{"formula": "an isolated pair of neutral Br and Pt atoms", "case": "lowest electronic state found, relative to the separate atoms", "xc": "scalar-relativistic CCSD(T)", "remark": "not checked against measurements", "V(r = 0.5 Å) [eV]": 3222.2, "V(r = 0.6 Å) [eV]": 1694.5, "V(r = 0.7 Å) [eV]": 965.2, "V(r = 0.8 Å) [eV]": 581.2, "V(r = 0.9 Å) [eV]": 357.5, "V(r = 1 Å) [eV]": 221.3}
{"formula": "pair of neutral Co and Sb atoms in vacuum", "case": "lowest electronic state found, relative to the separate atoms", "xc": "scalar-relativistic Hartree-Fock", "remark": "not checked against measurements", "V(r = 1.3 Å) [eV]": 47.07, "V(r = 1.4 Å) [eV]": 31.54, "V(r = 1.5 Å) [eV]": 21.48, "V(r = 1.6 Å) [eV]": 14.91, "V(r = 1.8 Å) [eV]": 7.063, "V(r = 2 Å) [eV]": 3.361}
{"formula": "pair of neutral Ni and I atoms in vacuum", "case": "lowest electronic state found, relative to the separate atoms", "xc": "scalar-relativistic CCSD(T)", "remark": "not checked against measurements", "V(r = 1.4 Å) [eV]": 23.48, "V(r = 1.5 Å) [eV]": 13.97, "V(r = 1.6 Å) [eV]": 7.754, "V(r = 1.8 Å) [eV]": 1.018, "V(r = 2 Å) [eV]": -1.814, "V(r = 2.2 Å) [eV]": -2.775}
{"formula": "pair of neutral V and As atoms in vacuum", "case": "lowest electronic state found, relative to the separate atoms", "xc": "scalar-relativistic ωB97M-V", "remark": "not checked against measurements", "V(r = 1.2 Å) [eV]": 42.52, "V(r = 1.3 Å) [eV]": 26.71, "V(r = 1.4 Å) [eV]": 16.67, "V(r = 1.5 Å) [eV]": 10.11, "V(r = 1.6 Å) [eV]": 5.459, "V(r = 1.8 Å) [eV]": 0.420}
{"formula": "pair of neutral Fe and Lu atoms in vacuum", "case": "lowest electronic state found, relative to the separate atoms", "xc": "scalar-relativistic ωB97M-V", "remark": "not checked against measurements", "V(r = 0.3 Å) [eV]": 10128.8, "V(r = 0.35 Å) [eV]": 6716.5, "V(r = 0.4 Å) [eV]": 4532.6, "V(r = 0.45 Å) [eV]": 3134.3, "V(r = 0.5 Å) [eV]": 2227.9, "V(r = 0.6 Å) [eV]": 1192.8}
{"formula": "pair of neutral Al and Rb atoms in vacuum", "case": "lowest electronic state found, relative to the separate atoms", "xc": "scalar-relativistic PBE0", "remark": "not checked against measurements", "V(r = 1.1 Å) [eV]": 73.51, "V(r = 1.2 Å) [eV]": 51.44, "V(r = 1.3 Å) [eV]": 35.89, "V(r = 1.4 Å) [eV]": 25.10, "V(r = 1.5 Å) [eV]": 17.68, "V(r = 1.6 Å) [eV]": 12.57}
{"formula": "an isolated pair of neutral Ne and In atoms", "case": "lowest electronic state found, relative to the separate atoms", "xc": "scalar-relativistic CCSD(T)", "remark": "not checked against measurements", "V(r = 1.1 Å) [eV]": 56.34, "V(r = 1.2 Å) [eV]": 35.55, "V(r = 1.3 Å) [eV]": 22.58, "V(r = 1.4 Å) [eV]": 14.50, "V(r = 1.5 Å) [eV]": 9.453, "V(r = 1.6 Å) [eV]": 6.266}
{"formula": "pair of neutral Si and I atoms in vacuum", "case": "lowest electronic state found, relative to the separate atoms", "xc": "scalar-relativistic Hartree-Fock", "remark": "not checked against measurements", "V(r = 0.6 Å) [eV]": 833.6, "V(r = 0.7 Å) [eV]": 510.0, "V(r = 0.8 Å) [eV]": 315.8, "V(r = 0.9 Å) [eV]": 203.3, "V(r = 1 Å) [eV]": 136.4, "V(r = 1.1 Å) [eV]": 94.25}
{"formula": "an isolated pair of neutral Na and Ti atoms", "case": "lowest electronic state found, relative to the separate atoms", "xc": "scalar-relativistic MP2", "remark": "not checked against measurements", "V(r = 0.9 Å) [eV]": 86.67, "V(r = 1 Å) [eV]": 59.63, "V(r = 1.1 Å) [eV]": 40.01, "V(r = 1.2 Å) [eV]": 26.68, "V(r = 1.3 Å) [eV]": 17.73, "V(r = 1.4 Å) [eV]": 11.88}
{"formula": "pair of neutral As and Os atoms in vacuum", "case": "lowest electronic state found, relative to the separate atoms", "xc": "scalar-relativistic LDA", "remark": "not checked against measurements", "V(r = 0.8 Å) [eV]": 499.7, "V(r = 0.9 Å) [eV]": 304.0}
{"formula": "pair of neutral C and Te atoms in vacuum", "case": "lowest electronic state found, relative to the separate atoms", "xc": "scalar-relativistic Hartree-Fock", "remark": "not checked against measurements", "V(r = 1.6 Å) [eV]": 0.592, "V(r = 1.8 Å) [eV]": -1.440}
{"formula": "pair of neutral Mg and Mo atoms in vacuum", "case": "lowest electronic state found, relative to the separate atoms", "xc": "scalar-relativistic r²SCAN", "remark": "not checked against measurements", "V(r = 0.2 Å) [eV]": 9410.4, "V(r = 0.25 Å) [eV]": 5796.0, "V(r = 0.3 Å) [eV]": 3774.5, "V(r = 0.35 Å) [eV]": 2592.3, "V(r = 0.4 Å) [eV]": 1861.4, "V(r = 0.45 Å) [eV]": 1370.7}
{"formula": "pair of neutral C and K atoms in vacuum", "case": "lowest electronic state found, relative to the separate atoms", "xc": "scalar-relativistic LDA", "remark": "not checked against measurements", "V(r = 0.35 Å) [eV]": 784.9, "V(r = 0.4 Å) [eV]": 564.3, "V(r = 0.45 Å) [eV]": 420.7, "V(r = 0.5 Å) [eV]": 323.5, "V(r = 0.6 Å) [eV]": 199.9, "V(r = 0.7 Å) [eV]": 120.0}
{"formula": "pair of neutral Ti and Rb atoms in vacuum", "case": "lowest electronic state found, relative to the separate atoms", "xc": "scalar-relativistic Hartree-Fock", "remark": "not checked against measurements", "V(r = 0.25 Å) [eV]": 8680.8, "V(r = 0.3 Å) [eV]": 5704.0, "V(r = 0.35 Å) [eV]": 3974.0, "V(r = 0.4 Å) [eV]": 2726.5, "V(r = 0.45 Å) [eV]": 1925.2, "V(r = 0.5 Å) [eV]": 1407.0}
{"formula": "pair of neutral Ca and Y atoms in vacuum", "case": "lowest electronic state found, relative to the separate atoms", "xc": "scalar-relativistic CCSD(T)", "remark": "not checked against measurements", "V(r = 0.4 Å) [eV]": 2681.1, "V(r = 0.45 Å) [eV]": 1902.6, "V(r = 0.5 Å) [eV]": 1395.9, "V(r = 0.6 Å) [eV]": 816.4, "V(r = 0.7 Å) [eV]": 509.4, "V(r = 0.8 Å) [eV]": 325.9}
{"formula": "pair of neutral S and Cl atoms in vacuum", "case": "lowest electronic state found, relative to the separate atoms", "xc": "scalar-relativistic MP2", "remark": "not checked against measurements", "V(r = 0.45 Å) [eV]": 904.8, "V(r = 0.5 Å) [eV]": 674.0, "V(r = 0.6 Å) [eV]": 403.0, "V(r = 0.7 Å) [eV]": 260.8, "V(r = 0.8 Å) [eV]": 175.6, "V(r = 0.9 Å) [eV]": 117.1}